Simulation summary

According to DFT (PBEsol), Zn₃Hg₄MgS₈ (P3m1, trigonal) has a formation energy from the elements of -0.53 eV per atom.

According to r²SCAN+D3(BJ), Ga₂ZnSe₄ (R3m, rhombohedral) has a formation energy from the elements of -0.62 eV per atom.

According to HSE06 hybrid DFT, cubic Laves phase LaAl2 (Fd-3m) has a formation energy from the elements of -0.57 eV per atom. In the lab, LaAl2 (Fd-3m) shows a formation enthalpy of -36.1 kcal/mol (298 K).

At the DFT (PBEsol) level, ReRb₂CsO₄ (I4̄, tetragonal) shows a formation energy from the elements of -1.65 eV per atom.

At the DFT-LDA level, Cu₂MnSc (P4/mmm, tetragonal) shows a formation energy from the elements of 0.04 eV per atom.

At the r²SCAN+rVV10 level, FeIrNiGa (F-43m) shows a formation energy from the elements of -0.29 eV per atom.

According to MS1, Ga₄Fe (P4/mmm, tetragonal) (remark: doubtful) has a formation energy from the elements of -0.04 eV per atom.

According to BEEF-vdW, Ni₃Pt₂Co₂ (Cm, monoclinic) (remark: doubtful: it includes the strain energy of another functional's geometry) has a formation energy from the elements of -0.06 eV per atom.

According to RPA@r²SCAN, MoCu (R-3m) has a formation energy from the elements of 0.36 eV per atom.

According to SOGGA11, CrIn₂TeO₈ (Cmmm, orthorhombic) (remark: doubtful: it includes the strain energy of another functional's geometry) has a formation energy from the elements of -1.08 eV per atom.

At the r2SCAN meta-GGA level, In₂AgSc (Fm3̄m, cubic) shows a formation energy from the elements of -0.24 eV per atom.

According to optB88-vdW, Ni5AgSe (P4/mmm) (remark: doubtful: it includes the strain energy of another functional's geometry) has a formation energy from the elements of 0.11 eV per atom.